First-principles data

[SCAN+rVV10] Nowotny–Juza LiZnAs, uniaxial [110] strain of -2%: strain energy = 2.858 meV atom⁻¹, stress along the uniaxial loading direction (positive for tension) = -2.499 GPa